Calculated properties

We ran RPBE on diffusion of the Si self-interstitial along the Σ11 (113)[1-10] symmetric tilt grain boundary in fluorite CoSi2 (remark: not checked against measurements; the defect's lowest form includes an antisite, and might come apart) and found that its ΔE_seg (reference: same defect in bulk CoSi2, negative = segregation favored) is -0.13 eV.